When PtSnTiSe6 [P3m1, #156] is calculated with r2SCAN+rVV10, the density of states within about 0.4 eV of the Fermi energy is 0.218 states/eV per atom.
When ScGeSbTe4 [R3m, #160] is calculated with DFT-LDA (remark: doubtful), the density of states within about 0.4 eV of the Fermi energy is 0.145 states/eV per atom.
We ran DFT (PBE) on Sn6V6Y [P6/mmm, #191] and found that its density of states within about 0.4 eV of the Fermi energy is 0.687 states/eV per atom.
When PtFe6Si [P4/mmm, #123] is calculated with DFT (PBE), the density of states within about 0.4 eV of the Fermi energy is 0.855 states/eV per atom, the spin polarisation in the vicinity of the Fermi level is -28.55 % and the max. atomic spin moment m_s is 2.660 μ_B.
We ran LAK on the Hf(Ta) defect in D022 Al3Ta [I4/mmm, #139] (1 out of 9) and found that its density of states within about 0.4 eV of the Fermi energy is 0.188 states/eV per atom.
We ran DFT (PBEsol) on the neutral C(Sn) defect (4-fold site) in Sn2Si4C5Ge [Pm, #6] (24-atom supercell) and found that its density of states within about 0.4 eV of the Fermi energy is 0.140 states/eV per atom.
When the neutral Va(S) defect (next to 2 Cu and 2 Pt) in CuPtAsS2 [Cmc21, #36] (30-atom supercell) is calculated with DFT (PBEsol) (remark: doubtful: the average over energy may be far from the value at the Fermi level itself, and can even change the other way), the density of states within about 0.4 eV of the Fermi energy is 0.232 states/eV per atom.
When P substituting for B in orthorhombic OsB2 [Pmmn] (1 in 16) is calculated with DFT (PBE), the density of states within about 0.4 eV of the Fermi energy is 0.240 states/eV per atom.
When In substituting for Si (site 1 of 4) in Si6C5Ge [Pmm2] (1 in 24) is calculated with PBEsol+D3, the density of states within about 0.4 eV of the Fermi energy is 0.057 states/eV per atom.
We ran r2SCAN+SOC on the Li(La) defect in fcc La [Fm-3m, #225] (1 out of 27) (remark: doubtful: the cells may differ in a second way, such as a distortion that only some of them made, so their differences needn't come from the stated change) and found that its density of states within about 0.4 eV of the Fermi energy is 1.481 states/eV per atom.
We ran DFT (PBEsol) on SnCSi6 [P-42m, #111] and found that its density of states within about 0.4 eV of the Fermi energy is 0.211 states/eV per atom.
When the F(N) defect (next to 6 Zr) in Zr2HfN3 [P-3m1, #164] (dopant: F, 16.7%) is calculated with TPSS, the density of states within about 0.4 eV of the Fermi energy is 0.384 states/eV per atom.
We ran r2SCAN meta-GGA on Ti6CN5 [P2/m] and found that its density of states within about 0.4 eV of the Fermi energy is 0.381 states/eV per atom.
When the neutral Si(Nb) defect in Ti3NbSi4 [Pmmm, #47] (32-atom supercell) is calculated with DFT (PBEsol), the density of states within about 0.4 eV of the Fermi energy is 0.572 states/eV per atom.
We ran r2SCAN+D3(BJ)-ATM on WNbTaSe6 [Cm, #8] (remark: doubtful: the average over energy may be far from the value at the Fermi level itself, and can even change the other way) and found that its density of states within about 0.4 eV of the Fermi energy is 0.332 states/eV per atom.
When Ni4ThYB4C2 [Cmmm, #65] is calculated with DFT (PBEsol), the density of states within about 0.4 eV of the Fermi energy is 0.462 states/eV per atom, the arithmetic mean of the Voigt and Reuss shear moduli is 75.29 GPa, the Young's modulus (Voigt–Reuss–Hill average) is 201.3 GPa, the largest normal-mode wavenumber at the simulation cell's Brillouin-zone center is 1278 1/cm, the ΔE_mix vs. I4/mmm ThNi2B2C and I4/mmm YNi2B2C is 8.092 meV atom⁻¹ and the Poisson's ratio (Hill) is 0.337.